We ran r2SCAN meta-GGA on Cs4NiSn4 (space group C2/c) and found that its magnetic moment is 0.00 μB per atom. We ran r²SCANh on CuCrO(PO4) (space group C2/c) and found that its magnetic moment is 0.25 μB per atom. When LuAgAl (space group P-62m) is calculated with r2SCAN meta-GGA, the magnetic moment is 0.00 μB per atom. When Ti2MoIn (space group F-43m) is calculated with r2SCAN meta-GGA, the magnetic moment is 0.10 μB per atom. We ran r2SCAN meta-GGA on LuOs2B2 (space group Fddd) and found that its magnetic moment is 0.00 μB per atom. When LiLaTc2O6 (space group Pmc21) is calculated with DFT (PBEsol), the magnetic moment is 0.00 μB per atom. When cryolite-type Na3YBr6 (space group P2_1/c) is calculated with DFT (PBE), the magnetic moment is 0.00 μB per atom. When RbF·H2O (space group Imm2) is calculated with r²SCAN+rVV10, the magnetic moment is 0.00 μB per atom.